DFT results

Formula; Case; Theory; Remark; one third of the trace of the 29Si hyperfine tensor A, atom with the most spin, charge state -1 [MHz]
oxygen vacancy near the a-HfO2/a-SiO2 interface; a-SiO2 side, 3.1 Å from interface 1, site with 2 Si nearest neighbors; DFT-HSE06; "one site in one model; this method missed its lab check"; -1094.9
a Si vacancy near the interface of SiO2 on Si0.75Ge0.25(001) strained to Si; 3.3 Å into the Si0.75Ge0.25 from interface 2, at a site bonded to 1 Ge + 3 Si; DFT-HSE06; "one site in one model; the defect moves or rebonds away from this site; this method missed its lab check"; -889.7